Calculated properties

Task: estimate the r2SCAN+D4 result for BaSr2S3 (P-3m1, #164).
Answer: calculated widest gap in the density of states around E_F 2.696 eV and calculated energy gap between occupied and unoccupied states 2.696 eV